Within r2SCAN+U, a neutral missing oxygen atom (V_O) in beta-MnO2 is found to have a change in total cell magnetization due to one vacancy of 0.00 Bohr magnetons.
Within DFT-r2SCAN, a neutral missing zinc atom (V_Zn) in Rb2ZnHfO4 (I-4) is found to have a change in total cell magnetization due to one vacancy of 0.00 Bohr magnetons.
A neutral missing oxygen atom (V_O) in Ba2CuFeO5 (P4/mmm) was studied in r2SCAN+U, where its change in total cell magnetization due to one vacancy equals 0.01 Bohr magnetons.
A neutral missing selenium atom (V_Se) in Ac3SbSe3 (Cc) was studied in r2SCAN+rVV10, where its change in total cell magnetization due to one vacancy equals 0.00 Bohr magnetons.
A neutral missing oxygen atom (V_O) in double perovskite Ba2ScTaO6 (Fm-3m) was studied in DFT-r2SCAN, where its change in total cell magnetization due to one vacancy equals 0.00 Bohr magnetons.
Within r2SCAN+U, a neutral missing oxygen atom (V_O) in LiMoO2 (C2/m) is found to have a change in total cell magnetization due to one vacancy of 0.00 Bohr magnetons.
Within DFT-r2SCAN, a neutral O vacancy in Ca2AlNbO6 (P21/c) is found to have a change in total cell magnetization due to one vacancy of 0.00 Bohr magnetons.
A neutral O vacancy in Sr5La7Cu12O36 (C2) was studied in DFT-r2SCAN, where its change in total cell magnetization due to one vacancy equals 0.00 Bohr magnetons.